With rev-vdW-DF2//r2SCAN+rVV10, we obtain for the reaction Si4H10(g) → Si2H5* + Si2H5* (dissociative adsorption; Si2H5 goes to the Ge rest atom and Si2H5 to the Ge adatom) at an adatom and the nearest rest atom (bare Ge and bare Ge) on clean Ge(111)-2×2 adatom surface (in-plane supercell area 1.66 nm²) (remark: not checked against measurements) an E_ads of the unreacted molecule (negative = bound) of -0.56 eV and an overall reaction energy, from the separated reactants to the product of -1.21 eV.
Calculations on the etch step (*NH)SiF2(CH3) + HCl(g) → *NH2 + SiClF2(CH3)(g) (HCl breaking the last Si-N back bond) on (101)-oriented α-cristobalite SiO₂ with 4.9 single surface silanol groups per square nanometer (A_cell = 1.63 nm²) with HSE06-D3(BJ)//r2SCAN+rVV10 with a CCSD(T) cluster correction (remark: not checked against measurements) yield an adsorption energy ΔE_ads of the unreacted species (more negative = more strongly bound) of -0.27 eV, a reaction energy ΔE_r (free reactants → free products) of 0.11 eV, a final-state energy relative to the separated reactants (products still adsorbed) of -0.38 eV and a desorption energy of the gas-phase product of 0.49 eV.
With rev-vdW-DF2//r2SCAN+rVV10, we obtain for the reaction Si-H* + SiH2(NEt2)2 → Si-NEt2* + SiH3(NEt2) (ligand's swap with surface hydrogen) on Si(100)-(2×1), with one H on each dimer atom (1.18 nm² cell) (remark: not checked against measurements) a binding energy of the reactant to the surface (negative if bound) of -0.68 eV, a reaction energy after byproduct desorption, relative to the separated reactants of 0.04 eV, an energy change on going from infinitely separated reactants to surface-bound products, before any desorb of -0.46 eV and a gaseous product desorption energy of 0.51 eV.
Calculations on the reaction N-Zr(NH2)(NMe2)2* + NH3 → N-Zr(NH2)2(NMe2)* + HNMe2 (co-reactant's ligand exchange; following N-H* + Zr(NMe2)4 → N-Zr(NMe2)3* + HNMe2 and then N-Zr(NMe2)3* + NH3 → N-Zr(NH2)(NMe2)2* + HNMe2; the grafted Zr is bonded to one NH and one NH2 of the surface) on β-phase Si₃N₄(0001) at coverages of 6.0 NH₂ nm⁻² and 6.0 NH nm⁻² (A_cell = 1.50 nm²) with RPBE//r2SCAN+rVV10 (remark: not checked against measurements; includes a rearrangement of the surface) yield a binding energy of the reactant to the surface (negative if bound) of -0.26 eV.